Simulation summary

crystal, symmetry, case, functional, remark, result
an extra Mg atom in amorphous TiN, -, "relaxed from the largest voids, mean over sites", r²SCAN, "not checked against measurements; a learned potential made the glass; an estimate, as the glass settled further at some sites", heat of solution relative to bulk Mg 0.22 eV
CoSi, P2₁3, "P interstitial defect (Pᵢ), P replaces Si, displaced Si sits on a Co site, displaced Co goes off-lattice (lowest-energy site), 6 Co/2 Si neighbours, vs. gas-phase P2", PBEsol on rescaled r2SCAN geometries, not checked against measurements, E_sol (no ZPE) 4.36 eV; E_sol incl. r2SCAN ZPE 4.41 eV
TiSi, Pnma, Os interstitial defect (Osᵢ), PBEsol on r2SCAN geometries, not checked against measurements, heat of solution of Os from bulk osmium 4.34 eV
WC, P6̄m2, "B trapped at a vacancy of W, 2-fold C-coordinated B, relative to the defect-free host, chemical potentials of α-rhombohedral B and pure W", RPBE on rescaled r2SCAN geometries, not checked against measurements, E_sol (no ZPE) 5.14 eV
HfC, Fm3̄m, Fe incorporated on the C sublattice (Fe_{C}), PBEsol on r2SCAN geometries, not checked against measurements, solution energy of Fe relative to bulk Fe and diamond 5.83 eV
Ti5Si3, P63/mcm, "interstitial C, most stable site, C next to 6 Ti, C taken from diamond", RPBE on rescaled r2SCAN geometries, not checked against measurements, E_sol (no ZPE) -1.81 eV
extra yttrium atom in organosilicate glass (SiCOH) in which every Si bears one methyl group, -, "in the 0 charge state, mean over the most stable site of each cell", HSE06 on r2SCAN geometries, not checked against measurements; the glass is a bond-switching model, E_sol vs. isolated Y atom -2.78 eV
HfB₂, P6/mmm, "Be incorporated on the B sublattice (Be_{B}), chemical-potential range limited by precipitation of the pure elements or by vacancies forming spontaneously, without other compounds as competing phases", PBEsol on r2SCAN geometries, not checked against measurements; may not be converged with the cell's size, "defect formation energy of dissolved Be, Hf-rich chemical potentials, bulk Be reference -0.78 eV; defect formation energy of dissolved Be, B-rich chemical potentials, bulk Be reference 0.84 eV"
Ru2Al3, I4/mmm, "substitutional Bi on the Al site, most favorable crystallographically distinct site", optB86b-vdW on r2SCAN geometries, not checked against measurements, "Bi impurity formation energy, referenced to bulk Bi and bulk Al 2.85 eV"
additional nickel atom in the amorphous As₂Se₃ matrix, -, "charge state -1, EF at midgap, averaged over the lowest-energy site of each cell", r2SCAN+rVV10 on r2SCAN geometries, not checked against measurements; a learned potential made the glass; the guest binds to a flaw of the glass in some cells, heat of solution relative to bulk Ni -0.12 eV; E_sol vs. isolated Ni atom -4.96 eV
interstitial Mo in a-SiN:H with 20 at.% H, -, "charge state +1, EF at midgap, averaged over the lowest-energy site of each cell", DD-PBE0 on r2SCAN geometries, not checked against measurements; the glass is a bond-switching model, E_sol vs. isolated Mo atom -2.92 eV
TaSi₂, P6₂22, "B trapped at a vacancy of Ta, 4-fold Si-coordinated B, relative to the defect-free host, chemical potentials of α-rhombohedral B and pure Ta", r2SCAN+rVV10 on rescaled r2SCAN geometries, not checked against measurements, E_sol (no ZPE) 4.37 eV
additional nickel atom in the amorphous TiSi₂O₆ matrix, -, "charge state +2, EF at midgap, averaged over the lowest-energy site of each cell", HSE06 on r2SCAN geometries, not checked against measurements; a learned potential made the glass; the glass settled further in some cells, E_sol vs. isolated Ni atom -3.95 eV
non-crystalline As₂Se₃, -, "one N2 molecule, min.-energy site, 1 cell, d(center–nearest atom) = 2.76 Å in pristine glass, min. contact d(N···Se) = 3.13 Å", r2SCAN on r2SCAN+rVV10 geometries, not checked against measurements; a learned potential made the glass, energy of solution from the gas phase (negative if energetically favourable) 0.30 eV
W₂C, P3̄1m, "Cl trapped at a vacancy of C, lowest-energy C site, Cl coordinated by 6 W and 7 C, vacancy formation energy included, Cl referenced to Cl₂ gas and C to the pure element", PBEsol on rescaled r2SCAN geometries, not checked against measurements, E_sol (no ZPE) 4.59 eV; E_sol incl. r2SCAN ZPE 4.63 eV
non-crystalline SnO₂, -, "one triplet O2 molecule, lowest-energy solute site in one amorphous cell, centred 2.67 Å from the nearest atom of the solute-free host, minimum solute–host separation r(O–O) = 2.63 Å", PBE0-D3(BJ) on r2SCAN+rVV10 geometries, not checked against measurements; a learned potential made the glass; the search can miss sites where the gas takes an electron or reacts, energy of solution from the gas phase (negative if energetically favourable) -0.01 eV